1. B8 baria, Lu incorporated on the Ba sublattice, x_Lu = 6.25%: DFT-r2SCAN lattice constant a 3.764 Å, lattice constant c 6.538 Å, mean distance from the doped site to its 6 nearest neighbours 2.333 Å, change in volume per atom -2.405 %
2. ε-FeSi-type nickel monosilicide, Co incorporated on the Ni sublattice, 1 of 16 replaced: LAK (remark: doubtful: it includes the strain energy of another functional's geometry) substitution energy -0.1 eV
3. Ru4Rh3Co5 (space group P3m1): DFT (LDA) (remark: doubtful: it includes the strain energy of another functional's geometry) formation energy 0.1 eV/atom
4. aluminium diboride (space group P6/mmm), Ge incorporated on the Al sublattice, 1 of 8 replaced: DFT-r2SCAN substitution energy 2.7 eV
5. Pb5SnS5Te (space group P3m1), neutral Sn-on-Pb antisite (site 5 of 5), 36-atom cell, from the pure elements: r2SCAN+rVV10+SOC formation energy 0.2 eV
6. Ga3Al2PAs4 (space group Cm), Te incorporated on the As sublattice (next to 1 Al and 3 Ga), 1 of 12 replaced: optB86b-vdW calculated widest gap near the Fermi level 1.006 eV, calculated gap between filled and empty levels 0.000 eV
7. Ti3Ru4Zn (space group R-3m), (11-20) surface, 8.6 Å film: DFT-r2SCAN mean distance to the nearest neighbour 2.545 Å, distance between the film's outermost nuclei 6.679 Å, shortest distance between two atoms 2.477 Å
8. Mo5B3 (space group Fmmm), C incorporated on the B sublattice (10-fold site), 1 of 12 replaced: MACE-MPA-0 (machine-learned potential) substitution energy 1.9 eV
9. Sc2ZrNiAu2Al3 (space group Amm2): MS1 (remark: doubtful: it includes the strain energy of another functional's geometry) formation energy -0.8 eV/atom
10. LaScPd2Ga2, (10-10)-oriented film, thickness of about 12 Å, with substitution of the outermost Ga by In: optPBE-vdW work function 4.5 eV
11. sodium yttrium diphosphate (space group P21), Ca incorporated on the Na sublattice, 1 of 4 replaced: DFT-PBEsol substitution energy 0.8 eV
12. HfAuAl (space group P31m), neutral He interstitial, 27-atom cell: HSE12s density of states within about 0.4 eV of the Fermi level 0.282 states/eV per atom